First-principles data

amorphous In-Ga-Zn oxide (In:Ga:Zn = 1:1:2), random atom, defect-free | HSE06 ΔSCF on r2SCAN geometries (remark: not checked against measurements; a learned potential made the glass) | scatter (1σ) of the core-level Zn 2p binding-energy shift (over 16 sites) 0.29 eV | core-level Zn 2p binding-energy shift (relative to its element's mean in the defect-free film, mean over the 11 sites where it's bonded to 4 O) -0.11 eV | core-level Zn 2p binding-energy shift (relative to its element's mean in the defect-free film, mean over the 5 sites where it's bonded to 5 O) 0.11 eV